The reaction C6H11O* + H2 → C6H12O + H* at a full inhibitor layer of 3-hexyne (bound by hexyne + H* → C6H11*; 2.8 per nm²) on w-CoO(0001) with a bridging OH density of 5.7 × 10¹⁴ cm⁻² (Co native oxide model) (1.40 nm² cell) was studied in r2SCAN+rVV10, where its zero-point vibrational energy (ZPVE) correction to the transition-state energy vs separated reactants equals 0.10 eV.

Within r2SCAN+rVV10, the reaction Co(C5H5)* + H2 → CoH* + CpH on a-SiO₂/O-Co(C₅H₅)* with 4.1 OH nm⁻², formed via O-H* + CoCp2 → O-Co(C₅H₅)* + CpH (1.45 nm² cell) (remark: one patch of a glass that a learned potential made; the precursor's own reaction is doubtful; the slab has a lower form) is found to have a zero-point vibrational energy (ZPVE) correction to the transition-state energy vs separated reactants of 0.14 eV.

Within r2SCAN+rVV10, the reaction O-H* + Ru(EtCp)2 → O-Ru(EtCp)* + EtCpH (Ru(EtCp)2 = bis(ethylcyclopentadienyl)ruthenium) on OH/H-terminated Si₀.₅Ge₀.₅(100) (Si-OH and Ge-H on every dimer, alternating from side to side along the row) (1.22 nm² cell) (remark: one random arrangement of the alloy) is found to have a zero-point vibrational energy (ZPVE) correction to the transition-state energy vs separated reactants of -0.01 eV.

Within r2SCAN+rVV10, the reaction MoCp2H2 → MoH(C5H5)2* + H* (MoCp2H2 = bis(cyclopentadienyl)dihydridomolybdenum) on amorphous MoO3 with 4.1 OH per nm² (a model of molybdenum's native oxide) (1.46 nm² cell) (remark: one patch of a glass that a learned potential made) is found to have a zero-point vibrational energy (ZPVE) correction to the transition-state energy vs separated reactants of 0.06 eV.